Sb (No. 12), germanium on a lattice site (GeSb), under +0.75% of biaxial strain in the (11-20) plane, 6.25% Ge / DFT (PBEsol) (remark: doubtful) / electronic DOS in a window of about ±0.4 eV centered on the Fermi energy 0.250 states/eV per atom